DFT results

Compound & Symmetry & Case & Functional & Displacement of Ta from the lattice site [Å] \\
\hline
4H-silicon carbide & P6_3mc, No. 186 & Ta_Si, +1 charged defect on a quasi-cubic Si site of the 4H lattice & r²SCAN & 0.06 \\
B4 zinc(II) oxide & - & Ta_Zn, q = +3 & r²SCAN & 0.07 \\